Simulation summary

LDA+U run on PdFeOTe (P4/nmm) finished: magnetic moment = 1.04 μB/atom
GGA-PBEsol run on hexagonal NbNiCuAl (P-6m2) finished: formation energy = -0.29 eV/atom
HSE run on hexagonal TaZrVN3 (P-6), on the lattice of TaNbVN3 finished: density of states within about 0.2 eV of the Fermi level = 0.229 states/eV per atom
HSE run on trigonal Zr2PtS2Se4 (P3m1) finished: theoretical smallest direct gap = 1.318 eV, hole mass (harmonic mean over directions) = 0.624 m_e
LDA run on tetragonal WAg2Cu (I4/mmm) finished: formation energy = 0.77 eV/atom
GGA-PBEsol run on BaPbF4 (P4/mmm) finished: transverse speed of sound in a polycrystal = 1.955 km/s, elastic Debye temperature = 248.7 K
LDA run on hexagonal Mo3AsP2 (P-6m2) finished: theoretical band gap = 0.00 eV
r²SCAN run on trigonal GaAl5SbAs5 (P3m1) (remark: without LO-TO splitting) finished: highest zone-center phonon = 388 cm-1
r²SCAN run on tetragonal Ti3InSi2 (P4/mmm) finished: formation energy = -0.43 eV/atom
PET-MAD-S 1.6+D3(BJ) (machine-learned potential) run on trigonal CdHg5S4Te2 (P3m1), +3% uniaxial strain along [11-20], other dimensions held finished: lowest optical phonon at the zone centre (negative if imaginary) = 14.91 cm⁻¹
HSE run on tetragonal HfTaCu (P4/mmm) finished: lowest optical phonon at the zone centre (negative if imaginary) = 68.37 cm⁻¹
SCAN+rVV10 run on cubic Li3AsSe4 (P-43m) finished: formation energy = -0.78 eV/atom